HSE06 predicts that a Ti-on-Hf substitution (Ti_Hf) in monoclinic HfO2 (net magnetization 1 μB (q = +1), 0 μB (q = 0)) (remark: the host itself traps this carrier about as well) has a (+1/0) CTL above the VBM of 0.32 eV and a (+1/0) CTL below the CBM of 5.40 eV.
a collision-limit estimate on ωB97M(2)//PBE0-D3(BJ) predicts that the gas-phase reaction W(NtBu)2I2 → W(NtBu)2I + I (remark: not checked against measurements) has a log10(k∞,max/s⁻¹) at 200 °C of -18.3, a log10(k∞,max/s⁻¹) at 300 °C of -12.0 and a log10(k∞,max/s⁻¹) at 400 °C of -7.6.
r²SCAN predicts that C impurity at the bcc W Σ7 (321)[-111] symmetric tilt GB (1 solute atom per 0.94 nm²) (remark: this method missed its lab check) has an E_seg,min (from a bulk W interstitial site, negative if bound) of -2.29 eV.
HSE06 predicts that a Mg-on-Si substitution (Mg_Si) in β-Si3N4 (charge 0, spin 1, about Cs symmetry, nucleus: Si with 4 N at 1.72 to 1.73 Å, 4.12 Å from the atom with the most spin, mean of 3 alike) (remark: the isotropic part lacks core polarization) has a ²⁹Si principal hyperfine coupling constant (smallest in magnitude) of 13.5 MHz, a ²⁹Si principal hyperfine coupling constant (intermediate in magnitude) of 13.7 MHz and a ²⁹Si HF tensor principal value Aii (largest in magnitude) of 14.0 MHz.
r²SCAN predicts that an O atom (bonded to 1 Ga and 2 Zn; to 2 Ga and 2 Zn without the defect; 2.00 Å from the defect) at an O vacancy holding one H (charge +1; as H on metal; the missing O was bonded to 1 In, 1 Ga and 2 Zn; nearest metals Ga at 2.0 Å, Zn at 2.2 Å, Zn at 2.4 Å, In at 3.0 Å and Ga at 3.1 Å) in amorphous form of InGaZnO4 (remark: such values missed their lab check; a learned potential made the glass) has a C_Q (e²qQ/h) of ¹⁷O of 5.24 MHz and an electric field gradient asymmetry parameter of 0.89.
LC-ωPBE-D3(BJ)/SMD//B3LYP-D4 gives the aqueous cleavage of the Si-H bond of Si(SiH3)(PH2)(OH)-H (a cluster model of silicon with phosphorus) by water (3 further explicit waters, in pure water, associative path) (remark: this method missed its lab check; in ωB97M-V/SMD it lies below a neighboring minimum, so is no barrier from that side) a relative Gibbs free energy of TS1 (Si-O bond forming and 2 H transfers, 25 °C, separated reactants set to zero) of 79.8 kJ/mol.
r2SCAN ΔSCF on r2SCAN+rVV10 geometries predicts that a surface Ir atom (bonded to 9 Ir, and to Cl of the adsorbate; level with the adsorbate-free surface's top heavy atom; one of 4 alike) beside reacted SiMe2Cl2 (split into C2H6ClSi (on Ir) and Cl (on Ir)) on bare Ir(111) surface (adsorbate coverage of 0.98 per nm²) (remark: its lab check passed, but had no case like this; other products may be lower) has an Ir 4f7/2 binding energy (referenced to the Fermi level, calibrated to one measured line) of 60.42 eV, a XPS chemical shift of Ir 4f7/2 from the substrate component of -0.39 eV, an initial-state contribution to the Ir 4f7/2 core-level shift relative to the substrate peak of -0.38 eV and a final-state component of the Ir 4f7/2 CLS (referenced to the substrate line) of -0.01 eV.
a collision-limit estimate on CCSD(T)//PBE0-D3(BJ) gives the gas-phase reaction Ga(OMe) → Ga + OMe (remark: not checked against measurements) a log10(k∞,max/s⁻¹) at 200 °C of -28.3, a log10(k∞,max/s⁻¹) at 300 °C of -20.6 and a log10(k∞,max/s⁻¹) at 400 °C of -15.1.